{"compound": "LiEuAlF6", "space_group": "P-31c", "method": "r2SCAN", "enthalpy of formation [eV/atom]": -3.81}
{"compound": "Th₂ZnAl₃", "space_group": "P6/mmm", "method": "r2SCAN", "enthalpy of formation [eV/atom]": -0.47}
{"compound": "ZrICl", "space_group": "C2/m", "method": "r2SCAN+rVV10", "enthalpy of formation [eV/atom]": -1.52}
{"compound": "bismuth oxide", "space_group": "C2", "method": "r2SCAN+D4", "enthalpy of formation [eV/atom]": -1.25, "experiment": "Bi2O3 (monoclinic, P21/c): formation enthalpy -574 kJ/mol (298 K)"}
{"compound": "Mg₂CdMoO₆", "space_group": "R3", "method": "r2SCAN", "enthalpy of formation [eV/atom]": -2.30}
{"compound": "FeNiP", "space_group": "P4/nmm", "method": "r2SCAN", "enthalpy of formation [eV/atom]": -0.41}
{"compound": "tetragonal scheelite BiVO4", "space_group": "I41/a", "method": "r2SCAN+U+rVV10", "enthalpy of formation [eV/atom]": -2.05}
{"compound": "CoV₂O₅", "space_group": "C2/c", "method": "r2SCAN+U", "enthalpy of formation [eV/atom]": -2.15}
{"compound": "Na₈Zn₂Tl₃In₃", "space_group": "R3m", "method": "r2SCAN", "enthalpy of formation [eV/atom]": -0.15}
{"compound": "LiBaI₃", "space_group": "R-3c", "method": "r2SCAN+rVV10", "enthalpy of formation [eV/atom]": -1.74}
{"compound": "3R-molybdenum disulfide", "space_group": "R3m", "method": "r2SCAN+D4", "enthalpy of formation [eV/atom]": -1.00, "experiment": "MoS2 (P63/mmc): formation enthalpy -64.96 kcal/mol"}
{"compound": "CaHgF₄", "space_group": "Cmmm", "method": "HSE06", "enthalpy of formation [eV/atom]": -2.75}
{"compound": "Sc2TiPt5", "space_group": "P4/mmm", "method": "PBE", "enthalpy of formation [eV/atom]": -1.03}
{"compound": "Dy3InC", "space_group": "Pm-3m", "method": "r2SCAN+rVV10", "enthalpy of formation [eV/atom]": -0.70}
{"compound": "Sc₄ZnGa", "space_group": "P-6m2", "system": "non-spin-polarized", "method": "r2SCAN", "enthalpy of formation [eV/atom]": -0.40}
{"compound": "Dy3In14Mo4S32", "space_group": "R3m", "method": "r2SCAN", "enthalpy of formation [eV/atom]": -0.98}
{"compound": "Mn2Fe5Cu", "space_group": "P4/mmm", "method": "r2SCAN", "enthalpy of formation [eV/atom]": 0.04}
{"compound": "LuBe₂F₇", "space_group": "Cmmm", "method": "PBE", "enthalpy of formation [eV/atom]": -3.54}
{"compound": "arsenic", "space_group": "Cmmm", "method": "PBE", "enthalpy of formation [eV/atom]": 0.15, "experiment": "As (yellow): formation enthalpy 14.6 kJ/mol (relative to gray arsenic)"}
{"compound": "cubic lithium sulfide", "method": "PBE", "enthalpy of formation [eV/atom]": -1.36, "experiment": "formation enthalpy -446 kJ/mol (298 K)"}
{"compound": "YHfNbO6", "space_group": "Pc", "method": "PBE", "enthalpy of formation [eV/atom]": -3.23}
{"compound": "lithium hexafluorozirconate", "space_group": "P4₂/mnm", "method": "r2SCAN", "enthalpy of formation [eV/atom]": -3.67}
{"compound": "Ti₃Cd", "space_group": "Pm-3m", "method": "r2SCAN", "enthalpy of formation [eV/atom]": 0.01}
{"compound": "Mg₂ThBr₆", "space_group": "P3m1", "method": "r2SCAN+rVV10", "enthalpy of formation [eV/atom]": -1.69}
{"compound": "NaVO3", "space_group": "Cmcm", "method": "r2SCAN", "enthalpy of formation [eV/atom]": -2.49, "experiment": "NaVO3 (C2/c): formation enthalpy -1145.8 kJ/mol (298 K)"}
{"compound": "Cs2HgSnPo4", "space_group": "C222", "method": "r2SCAN+rVV10", "enthalpy of formation [eV/atom]": -0.53}
{"compound": "BiRuSe", "space_group": "P2₁/c", "method": "r2SCAN+rVV10", "enthalpy of formation [eV/atom]": -0.32}
{"compound": "osmium oxide pentafluoride", "space_group": "Pnma", "method": "r2SCAN+rVV10", "enthalpy of formation [eV/atom]": -1.78}
{"compound": "La₂PdH₂O₂", "space_group": "Cmce", "method": "r2SCAN", "enthalpy of formation [eV/atom]": -2.11}
{"compound": "Ta2MoS6", "space_group": "Cm", "method": "r2SCAN+rVV10", "enthalpy of formation [eV/atom]": -1.12}
{"compound": "Ba₃Mn₂Ni₄P₆", "space_group": "I4/mmm", "method": "r2SCAN", "enthalpy of formation [eV/atom]": -0.93}
{"compound": "Cs2TiTeSe2", "space_group": "Cmcm", "method": "HSEsol", "enthalpy of formation [eV/atom]": -1.35}